First-principles data

| formula | symmetry | functional | remark | hole effective mass (harmonic mean over directions) [m0] |
|---|---|---|---|---|
| ScGaN2 | Pmc2_1 | PBEsol | doubtful | 3.929 |